Computed values

Compound, Space group, Theory, E_f [eV/atom]
CaIrPtO6, No. 149, r²SCAN, -1.31